Simulation summary

Formula & Space group & System & Functional & Remark & Result \\
\hline
cubic Ba₂TaSnO₆ & Fm3̄m & superlattice with 1/1 periodicity & GGA-PBEsol & - & theoretical bandgap energy 0.00 eV \\
trigonal Li₂CuHgSb₂ & P3m1 & superlattice with 2/2 periodicity & PBEsol+D3(BJ) & - & electronic density of states near the Fermi level (within about 0.4 eV) 0.289 states/eV per atom \\
Al2AsP & R3m & 1 + 1 superlattice & PBE+D3(BJ) & - & incompressibility 80 GPa \\
orthorhombic ordered Al₀.₅Ga₀.₅P₀.₅As₀.₅ & Pmm2 & superlattice with 3/3 periodicity & GLLB-SC & - & harmonic mean of the directional hole effective masses 0.271 m0 \\
monoclinic TaTiNb₂Re₄ & P2₁/m & superlattice with 2/2 periodicity & GGA-PBE & - & cell volume per atom 16.1 A^3/atom \\
ZrS2 & - & sheet, two layers, turned 180°, S over S & DFT-LDA & - & electron affinity (EA) 5.92 eV \\
TaS2 & - & sheet, two layers, turned 180°, S over Ta & PBE+D3(BJ) & - & electronic density of states near the Fermi level (within about 0.2 eV) 0.745 states/eV per atom; bilayer binding energy 0.502 J/m2 \\
CdHgSTe & Pmm2 & - & MS2 & doubtful: so small a gap may close between the k-points & theoretical bandgap energy 0.05 eV \\
BiSbSTe₂ & - & two-dimensional crystal, two monolayers in the same orientation, tellurium above tellurium & DFT-LDA & doubtful & ionization potential 6.24 eV \\
monoclinic ordered TiZrSi₀.₅Ge₀.₅ & C2/m & superlattice with 2/2 periodicity & PET-OMAD-S (machine-learned potential) & - & E_f -0.74 eV atom⁻¹ \\
InTe & - & two-dimensional crystal, two monolayers in the same orientation, tellurium above tellurium & DFT-LDA & - & bilayer binding energy 0.069 J/m2 \\
trigonal LaLuY₂O₆ & P3m1 & superlattice with 2/2 periodicity & GGA-PBE & - & crystallographic density Dx 6.876 g cm⁻³; average nearest-neighbor distance 2.305 Å; cell length a 3.717 Å; lattice constant c 23.72 Å; mean La–neighbor distance (7 nearest neighbors) 2.486 Å; mean Lu–neighbor distance (7 nearest neighbors) 2.359 Å \\